[DFT-LDA] Pb6Se5Te (space group C2/m), (010) surface, 6.5 Å film: work function = 4.50 eV
[GGA-PBEsol] In4SbSe3 (100) (space group I4/mmm), thickness t = 14.7 Å: density of states within about 0.2 eV of the Fermi level = 0.364 states/eV per atom
[HSE] In3Pd12Sb (space group P4/mmm), neutral indium vacancy (site 2 of 2), pure-element reservoirs, 32-atom supercell (remark: doubtful: it includes the strain energy of another functional's geometry): defect formation energy = 3.96 eV
[HSE] Al5GaP6 (space group R3), neutral gallium vacancy, pure-element reservoirs, 48-atom supercell: defect formation energy = 5.21 eV
[HISS] IrPd2Te6 (10-10) (space group P-31m), thickness t = 6.2 Å (remark: doubtful: it includes the strain energy of another functional's geometry): surface energy = 0.60 J/m2
[r²SCAN] CaCuRuSi2 (space group I-4m2): energy of formation = -0.55 eV/atom
[vdW-DF3-opt1] Sc4Ag2CuAl (space group R-3m), Au substituting for Ag, 1 in 8: density of states within about 0.4 eV of the Fermi level = 0.888 states/eV per atom
[GGA-PBEsol] FeRhTaZn (110) (space group F-43m), thickness t = 10.6 Å: density of states within about 0.2 eV of the Fermi level = 0.622 states/eV per atom, spin polarisation near the Fermi level = -33.44 %, largest spin moment on one atom = 1.738 μB
[HSE] wurtzite gallium arsenide (space group P63mc), arsenic-site chlorine, 1 of 24 replaced (remark: doubtful: it includes the strain energy of another functional's geometry): substitution energy = 2.44 eV
[r²SCAN] K2NiCl4 (space group I4/mmm), (001) surface, 15.0 Å film: surface energy = 0.12 J/m2
[GGA-PBEsol] RhCo (space group I41/amd), (110) surface, 6.4 Å film: work function = 4.65 eV
[GGA-PBEsol] AgGa2Al5 (space group C2/m): density of states within about 0.4 eV of the Fermi level = 0.352 states/eV per atom